Calculated properties

Within HSE06+D3(BJ), a sheet of TaPt2S2Se4 in Cm (2 layers) (remark: doubtful) is found to have a work function of 4.8 eV.

SrSn₄(110) surface in Cmcm, #63 (9.1 Å film) was studied in HSE06, where its work function equals 3.3 eV.

Within r²SCAN, the (11-20) surface of TiVC2 in P63/mmc (4.5 Å film) (remark: doubtful: the cells may be in different spin or electronic states, so their differences needn't come from the stated change) is found to have a work function of 3.9 eV.

Within r2SCAN+SOC, the (101) surface of Hf5MoRu4 in P4/mmm (6.3 Å film) is found to have a work function of 3.8 eV.

Within r2SCAN+SOC, MgZnIn(11-20) surface in P-6m2, #187 (11.6 Å film) is found to have a work function of 4.2 eV.

Within HISS, Fe₈Zn(100) surface in I4/mmm, #139 (8.4 Å film) is found to have a work function of 3.5 eV.

Within SCAN+rVV10, Zr₃Te(110) surface in P4/mmm, #123 (5.2 Å film) is found to have a work function of 3.8 eV.

Sc₅RhAu₄(110) surface in P4/mmm, #123 (9.4 Å film) was studied in r2SCAN+SOC, where its work function equals 3.7 eV.

Within r²SCAN, V₃W₃N₄(110) surface in P4mm, #99 (4.1 Å film) is found to have a work function of 3.6 eV.

A thin (110)-oriented layer of HfTa₂Mn₃ (about 9 Å thick) was studied in PBEsol, where its work function equals 4.7 eV.

CaNiGe(100) surface in P4/nmm, #129 (6.2 Å film) was studied in r²SCAN, where its work function equals 3.1 eV.

Sc₅S₂(001) surface in C2/c, #15 (12.4 Å film) was studied in PBEsol, where its work function equals 3.4 eV.

Within PBEsol, NbMoSi(10-10) surface in P-62m, #189 (17.9 Å film) is found to have a work function of 4.4 eV.

Within r2SCAN+D3(BJ), Mg₂PdGa₃(10-10) surface in P6₃/mmc, #194 (13.6 Å film) is found to have a work function of 3.9 eV.

Within HSE03, Mg₆RhBi₂(10-10) surface in P-62m, #189 (7.0 Å film) (remark: doubtful) is found to have a work function of 3.8 eV.

A thin (110)-oriented layer of Pt₃Ag₇ (about 9 Å thick ({111} on the underlying cubic axes), with Au for the outermost Ag) was studied in r²SCAN, where its work function equals 5.3 eV.

TiNi₂Si₂(100) surface in P4/nmm, #129 (7.1 Å film) was studied in PBEsol, where its work function equals 4.5 eV.

La₂Pd₆Al(10-10) surface in P-3m1, #164 (9.9 Å film) was studied in PBEsol, where its work function equals 3.4 eV.

TaNb₂W₂Mo(010) surface in Cmmm, #65 (11.4 Å film) was studied in r²SCAN, where its work function equals 4.7 eV.

Within HSE06, a (110) film of Sc2HfCu (about 9 Å thick (on the ordered crystal's own axes)) is found to have a work function of 3.1 eV.

Mn₂Al(110) surface in I4/mmm, #139 (9.7 Å film) was studied in LDA, where its work function equals 4.9 eV.

Within r2SCAN+rVV10+SOC, a sheet of NbWS3Se in P21/m (2 layers) is found to have a work function of 5.8 eV.

Within PBEsol, La₃Pd₂CuIn₃(10-10) surface in P-62m, #189 (13.2 Å film) is found to have a work function of 2.8 eV.

Within r²SCAN, the (110) surface of ZrTi2Fe3 in P4/mmm (8.4 Å film) (remark: doubtful) is found to have a work function of 4.4 eV.

Cu₂ZnO₃(100) surface in Pmmn, #59 (5.9 Å film) was studied in WC, where its work function equals 4.7 eV.

A thin (100)-oriented layer of ScNiSn (about 10 Å thick, with Ge for the outermost Sn) was studied in PBEsol, where its work function equals 4.3 eV.

A two-dimensional structure of Li₂HOCl in P4mm, #99 (5 layers) was studied in r2SCAN+rVV10 (remark: doubtful), where its work function equals 8.9 eV.

The (10-10) surface of CrRu2 in P63/mmc (14.2 Å film) was studied in PBEsol, where its work function equals 4.3 eV.

Within r2SCAN+D3(BJ), orthorhombic CaNbO₃(001) surface (5.5 Å film) is found to have a work function of 2.5 eV.

Within HSE06, Al₂Cu(010) surface in P2₁/m, #11 (7.0 Å film) is found to have a work function of 4.1 eV.

The (100) surface of SnGe3 in P2/m (20.5 Å film, hydrogen-capped) was studied in MS-B86bl (remark: doubtful: a label or description may not fit the structure that was computed), where its work function equals 4.3 eV.

Ta₆NbCo₆(10-11) surface in R-3m, #166 (4.2 Å film) was studied in PBEsol, where its work function equals 4.2 eV.